DFT results

r²SCAN run on NaLaGeO4 (space group P4/nmm, no. 129), with the lattice vectors of NaLaHfO4 finished: average Ge-site bond length (5 nearest neighbors) = 1.957 angstrom